Calculated properties

[PBE+D3(BJ)] BiAsSe2 in P3m1, No. 156: lattice parameter along the a axis = 4.000 angstrom, lattice parameter c = 22.06 angstrom, calculated density = 7.200 g cm⁻³, ⟨dNN⟩ = 2.779 angstrom